Simulation summary

With HSE06 hybrid DFT, we obtain for Bi2TeS2 (R-3m) a theoretical least direct gap of 1.81 eV and a theoretical band gap with spin-orbit coupling of 0.50 eV.
Calculations on K3SbO4 (P2/c) with HSE06 hybrid DFT yield a theoretical least direct gap of 3.85 eV.
Calculations on LiC5H3O4N2·H2O (P1) with HSE06 hybrid DFT yield a theoretical least direct gap of 4.22 eV.
With HSE06 hybrid DFT, we obtain for K2HgSnTe4 (I-42m) a theoretical least direct gap of 1.46 eV and a theoretical band gap with spin-orbit coupling of 1.03 eV.